1. gray Se, neutral single vacancy, 27 atoms per supercell: r²SCAN+D3(BJ) mean radial displacement of the defect's first coordination shell (positive outward) -0.340 Å, maximum atomic displacement in the host lattice 0.415 Å